First-principles data

Q: What does r²SCAN+rVV10 give for an adsorbed Mn monomer on clean TaN(100) (cubic, distorted) (remark: this method missed its lab check on metal adatoms; the slab's magnetism may be an artefact; a soft, vacancy-free slab, unlike the real crystal)?
A: The adsorption energy from the free atom (negative if bound) is -2.190 eV.

Task: estimate the HISS result for interstitial H adjacent to an O-on-As substitution in cubic AsGa (total magnetization (μB): 1 for q = +1, 0 for q = 0, metastable minimum for q = 0) (remark: one charge is never the lowest (negative U); it has rearranged away from the named sites; one vibration describes it poorly; such barriers missed their lab check, and real ones can be far lower).
Answer: classical capture barrier from the configuration-coordinate curves (hole capture at charge 0) 0.03 eV

Q: What does r²SCAN on HSE06 geometries give for vanadium (V, which isn't a vacancy) on Ge's site in rutile GeO2 [P42/mnm] (charge -1, spin 1, about D2h symmetry, nucleus: O with 3 Ge at 1.86 to 1.93 Å, 3.46 Å from the atom with the most spin, mean of 4 alike)?
A: The quadrupole coupling eQVzz/h of ¹⁷O is 7.78 MHz and the net spin on the atom (in its Voronoi cell) is 0.003 electrons.

Q: What does LAK with a full core hole on r²SCAN geometries give for the mean spectrum of 56 random O atoms in non-crystalline Ga-Zn oxide of metal composition Ga:Zn = 1:5 (1 eV-broadened spectrum of the pristine material, energy-calibrated to the exp. ZnO peak) (remark: such values missed their lab check; a learned potential made the glass)?
A: The onset of the O K-edge absorption (where the cross-section reaches 0.25 Mb) is 532.10 eV, the centroid of the O K-edge absorption (over 528 to 548 eV) is 538.55 eV and the peak energy of the O K-edge absorption (the only peak) is 534.8 eV.